Computed values

1. HfZrO₄ in Pc, #7, Mg–Si defect pair (Mg_Hf–Si_Hf), polar orthorhombic phase, Hf and Zr in alternate (001) planes, charge -1, spin 1/2, about C1 symmetry, nucleus: Mg with 6 O at 2.02 to 2.42 Å, part of the defect, 5.24 Å from the atom with the most spin: r2SCAN on HSE06 geometries (remark: this charge is never the stable one; the isotropic part lacks core polarization) isotropic HFCC of magnesium-25 0.09 MHz, b(²⁵Mg) = (A∥ − a)/2 -0.04 MHz